DFT results

H2 adsorbed on a full inhibitor layer of trimethoxy(phenyl)silane (bound by SiPh(OMe)3 + H* → SiC8H11O2* + CH4O; 2.1 per nm²) on a-SiO2 (4.1 OH/nm²) (supercell area of 1.45 nm²) was studied in r2SCAN+rVV10 (remark: this method missed its lab check on layers' densities and losses; one patch of a glass that a learned potential made; the slab has a lower form), where its E_ads of the molecule (negative = bound) equals -0.03 eV.

Within DD-PBE0 on HSE06 geometries, Ga on Si's site next to interstitial Fe in diamond cubic Si (Fd-3m) (charge +1, spin 2, about Cs symmetry, nucleus: Si with 4 Si at 2.36 to 2.42 Å and 1 Fe at 2.72 Å, 2.72 Å from the atom with the most spin) is found to have a net unpaired spin inside the atomic Voronoi polyhedron of 0.039 electrons.

Within HSE06 on r2SCAN geometries, heavily tin-doped β-Ga2O3 (C2/m) with dopants occupying 8.33% of the gallium sites (3.2×10²¹ atoms/cm³) (ordered neutral dopants, site CN = 6 (O neighbors), undoped-host lattice (r2SCAN), site sym. m, w/o SOC) (remark: not checked against measurements; the Fermi level is uncertain) is found to have an εF − εc of 1.962 eV.

the reaction Mo(PhEt)2(g) + 8 HCHO(g) → Mo(s) + 8 C2H2(g) + 8 CO(g) + 10 H2(g) (PhEt: ethylbenzene) was studied in rev-vdW-DF2 (remark: this method missed its lab check, putting depositions too far uphill), where its electronic contribution to the reaction energy equals 23.00 eV, its thermodynamic driving force as ΔG of reaction at 200 °C, each gas at 1 bar equals 8.68 eV, its thermodynamic driving force as ΔG of reaction at 300 °C, each gas at 1 bar equals 6.22 eV and its thermodynamic driving force as ΔG of reaction at 400 °C, each gas at 1 bar equals 3.74 eV.

the reaction SiF3(GeH3) + H2O2 → SiF3(OGeH3) + H2O in aqueous solution (1 M undissociated species in pure water, implicit solvent only) was studied in DLPNO-CCSD(T)/CBS//B3LYP-D4 plus ωB97M-V/SMD solvation (remark: checked against only a few measurements), where its Gibbs free energy of reaction at 25 °C equals -478.6 kJ mol⁻¹.

Within DFT (r2SCAN), interstitially incorporated Cu in amorphous TeO2 (for q = +1, averaged over cells with only the lowest-energy site of each counted) (remark: this method missed its lab check; a learned potential made the glass) is found to have a shortest interatomic distance from Cu of 1.88 Å.

The Ta_i defect in 4H-SiC (P63mc) (4H polytype, charge state 0, S = 1/2, approximately C_3v symmetry) was studied in PBEsol on HSE06 geometries, where its total carbon spin population equals 0.33 electrons, its total silicon spin population equals 0.34 electrons and its total tantalum spin population equals 0.33 electrons.

Within HISS, the Ti_i defect in β-Si3N4 (P63/m) (N↑ − N↓ equivalent to 1 μB at q = -1 and 0 μB at q = -2) (remark: one charge is never the lowest (negative U); a lower electronic state was found; such values missed their lab check) is found to have a PL FWHM (0 K, hole capture, initial charge -2) of 0.59 eV.

Within hybrid DFT (HSE06), an interface-adjacent O vacancy in the Al2O3/In0.5Ga0.5As(001) heterostructure with a cation-terminated In0.5Ga0.5As surface (4.5 Å into the amorphous Al2O3 from interface 2, the lower cation-terminated (001) face of In0.5Ga0.5As against Al2O3, at a site bonded to 3 Al) (remark: one site in one model) is found to have a total spin magnetic moment (q = +1) of 1 μ_B, a shortest Al-Al distance across the vacancy in charge state +1 of 3.10 Å and a largest atomic Hirshfeld spin population, on Al, charge state +1 of 0.29 μ_B.

Within hybrid DFT (HSE06), the Vac_Ge defect in zinc-blende Si0.5Ge0.5 (ordered alloy, total magnetic moment 1 μB for q = -1 and 2 μB for q = -2) (remark: the same atoms are lower as another defect; the spin is unsure; such values missed their lab check) is found to have a PL FWHM (0 K, hole capture, initial charge -2) of 0.10 eV.

A C atom (in C2H5; bonded to 2 H and C, and to In of the surface) of reacted ZnEt2 (split into C2H5Zn (on O) and C2H5 (on In)) on clean surface of InGaZnO4 in the amorphous phase (θ = 0.86 nm⁻²) was studied in HSE06 ΔSCF on r2SCAN+rVV10 geometries (remark: its lab check passed, but had no case like this; one small patch, and a learned potential made the glass; other products may be lower), where its EB(C 1s) (adsorbate-free surface E_vac = 0, calibrated to one experimental line) equals 289.90 eV.

an isolated neutral Cu–Ag atom pair (lowest electronic state found, unrestricted calculation) was studied in scalar-relativistic r2SCAN, where its ⟨S^2⟩ at 1.3 Å separation equals 0.00, its ⟨S^2⟩ at 1.4 Å separation equals 0.00, its ⟨S^2⟩ at 1.5 Å separation equals 0.00, its ⟨S^2⟩ at 1.6 Å separation equals 0.00, its ⟨S^2⟩ at 1.8 Å separation equals 0.00 and its ⟨S^2⟩ at 2 Å separation equals 0.00.

Within r2SCAN+rVV10, wz-GaN:Li,Nb with 16.7% Li and 16.7% Nb as percentages of all cation sites (fully relaxed, single Ga32Li8Nb8N48 SQS) (remark: not checked against measurements; the gap is narrow, which makes responses unsure) is found to have a √(C33^D/ρ) of 6.15 km/s.

the gas-phase dissociation Nb(NtBu)H3 → NbH3 + NtBu was studied in r2SCAN-D4//ωB97X-D3(BJ) (remark: not checked against measurements; a structure keeps a stray imaginary mode), where its bond cleavage energy at 0 K equals 5.85 eV.

Within scalar-relativistic LDA, the Ta–Ta pair (neutral atoms, isolated) (pair energy minus the sum of the isolated-atom energies, lowest state found) (remark: not checked against measurements) is found to have a pair interaction energy at an interatomic distance of 0.9 Å of 428.9 eV and a pair interaction energy at an interatomic distance of 1 Å of 250.4 eV.

A C atom (in C3H9Si; bonded to 3 H and Si; one of 3 alike) of the adsorbed product of the step SiMe3(NMe2) → SiMe3* + NMe2* on clean wz-ZnO(10-10) surface (θ = 0.75 nm⁻²) was studied in PBEsol ΔSCF on r2SCAN+rVV10 geometries (remark: not checked against measurements; the product may have lower forms), where its C 1s BE shift referenced to C attached to 3 H and one Si in TMSDMA vapor equals -0.34 eV.

Within r2SCAN ΔSCF on r2SCAN+rVV10 geometries, a surface O atom (bonded to 3 Y, and to Hf of the adsorbate; 0.5 Å below the adsorbate-free surface's top heavy atom) beside the adsorbed product of the step O-H* + HfCl4 → O-HfCl3* + HCl on hydroxylated bixbyite Y2O3(111) surface with 3.1 bridging OH groups per nm² (θ = 0.52 nm⁻²) (remark: its lab check passed, but had no case like this; the product may have lower forms) is found to have an EB(O 1s) (adsorbate-free surface E_vac = 0, calibrated to one experimental line) of 534.09 eV, an O 1s relative binding energy (substrate line set to zero) of 1.20 eV, an initial-state component of the O 1s binding energy shift with respect to the substrate line of 0.98 eV and a final-state term of ΔEB(O 1s) relative to the substrate peak of 0.22 eV.

O at the asymmetric 104° grain boundary (2 -3 5)/(-1 0 -1) in MnP-type NiSi (lowest arrangement found, 3.16 solute atoms per nm²) was studied in DFT (r2SCAN) (remark: not checked against measurements; the solute changed the boundary's structure; may depend on the cell's size), where its mean E_seg per solute atom (vs. most stable site in bulk NiSi, negative = bound) equals -2.78 eV.

Vac_O-Zr_Hf in monoclinic HfO2 (O site surrounded by 3 Hf atoms averaging 2.08 Å away, m_tot(q = +2) = 0 μB, m_tot(q = +1) = 1 μB) was studied in DFT (r2SCAN) (remark: such barriers missed their lab check, and real ones can be far lower), where its classical e⁻ capture barrier (CCD curve crossing, q_initial = +2) equals 0.13 eV and its Marcus electron-capture barrier, q = +2 equals 0.10 eV.

Within HSE06 on r2SCAN+rVV10 geometries, P42/nmc-phase ZrO2 (tetragonal) (film constrained in plane to the (101) net of the polar phase, biaxially strained by -3%, in its own energetically favored orientation) (remark: not checked against measurements) is found to have a calculated band gap of 5.73 eV.

Within r2SCAN-D4//ωB97X-D3(BJ), the gas-phase dissociative electron attachment e⁻ + LaCl2(NMe2) → LaCl2⁻ + NMe2 (remark: not checked against measurements) is found to have a thermochemical threshold at 0 K of 2.29 eV.

The reaction [C2H5O]* + Mo(CO)6 → [C2H5O]Mo(CO)5* + CO at a full inhibitor layer of ethanol (bound by EtOH + OH* → C2H5O* + H2O; 5.4 per nm²) on a-Al2O3 (7.2 OH/nm²) (1.11 nm² surface unit cell, gas-phase pressure of 10 Pa) was studied in transition-state theory on rev-vdW-DF2//r2SCAN+rVV10 (remark: not checked against measurements; one patch of a glass that a learned potential made; the slab has a lower form; with estimated vibrations), where its Arrhenius activation energy at 250 °C, relative to the adsorbed state equals 1.91 eV, its log10 of the forward rate constant from the adsorbed state (s⁻¹) at 250 °C equals -6.1, its log10 of the reverse rate constant in s⁻¹ at 250 °C equals 12.3 and its decadic logarithm of the reaction probability per incident molecule at 250 °C equals -19.0.

the gas-phase dissociative ionization e⁻ + Ni(CO)2(OH2) → Ni(CO)(OH2)⁺ + CO + 2 e⁻ was studied in PBE0-D3(BJ)//ωB97X-D3(BJ) (remark: not checked against measurements; the double hybrid and the other functionals disagree), where its thermochemical threshold at 0 K equals 7.78 eV.

A top Sc atom (originally bonded to 5 F) carrying 1 TMEDA (TMEDA = tetramethylethylenediamine) on fivefold-coordinated site on ScF3(100) (cell area 1.62 nm²) was studied in r2SCAN+rVV10, where its atomic charge of Sc from Bader analysis equals 2.25 e, its total Bader charge of the ligands equals 0.20 e, its outward atomic displacement of Sc equals 0.15 Å, its bond length from the Sc atom to its nearest bonded surface atom equals 2.00 Å and its CN of Sc to the surface (remaining bonds, excluding ligands) equals 5.

the gas-phase ion-pair formation e⁻ + tBu → CMe2⁺ + CH3⁻ + e⁻ (parent molecule: tert-butyl radical) was studied in r2SCAN-D4//ωB97X-D3(BJ) (remark: not checked against measurements), where its thermochemical threshold at 0 K equals 11.41 eV.

Within r2SCAN with semicore states, an O atom (bonded to 2 In and 2 Zn at 1.92 to 2.17 Å) in In-Ga-Zn oxide (amorphous, 2:1:1 metal atomic ratio) (melt-quench model no. 1, without defects) (remark: such values missed their lab check; a learned potential made the glass; the sign means little, as η is near 1) is found to have a nuclear quadrupole coupling constant C_Q of ¹⁷O of 1.47 MHz.

Within rev-vdW-DF2, *Co(PF3)3 → *Co(PF3)2 + *PF3 on the Si-terminated (111) facet of CoSi2 (remark: this method puts whole depositions too far uphill) is found to have a reaction energy at infinite separation of the adsorbed species of -1.08 eV.

Within ωB97M-V//ωB97X-D3(BJ), the gas-phase dissociation BMeF⁺ → BF + CH3⁺ (remark: not checked against measurements) is found to have a D(0 K) of 5.01 eV.

Within PBE0-D3(BJ)//ωB97X-D3(BJ), the gas-phase ion-pair dissociation e⁻ + IrClBr2 → IrBr2⁺ + Cl⁻ + e⁻ (remark: not checked against measurements; a ground state's spin is unsure) is found to have a thermochemical threshold at 0 K of 8.56 eV.

CHNH* → CNH* + H* on Al/Rh-terminated RhAl(110) was studied in optB88-vdW//rev-vdW-DF2 (remark: not checked against measurements), where its reaction energy at infinite separation of the adsorbed species equals 0.11 eV.

SiMe3Cl adsorbed on bare cubic TaN(100), distorted (molecularly adsorbed at 0.65 per nm²) was studied in vdW-DF2 (remark: the same calculation in r2SCAN+rVV10 missed its lab check; the thin slab distorts; the surface is metastable, as it has a lower form; at best metastable, as a reacted form is lower in r2SCAN+rVV10), where its energy of adsorption, negative when adsorption is favorable equals -0.55 eV.

Within DFT (LDA), wurtzite GaN with 8.33% Lu on the cation sublattice ((0001)-oriented film at -3% biaxial strain, single Ga44Lu4N48 special quasirandom structure, monodomain) (remark: not checked against measurements) is found to have an elastic constant C11 of 372 GPa, an elastic constant C12 of 177 GPa, an elastic constant C13 of 128 GPa, an elastic constant C33 of 415 GPa and an elastic constant C44 of 77 GPa.